Computed values

K2CdSiS4 (I-42m) | BEEF-vdW | calculated smallest direct gap 3.019 eV
BaAgO2 (Cmmm) | MACE-MPA-0 (machine-learned potential) | volume 18.5 Å³ per atom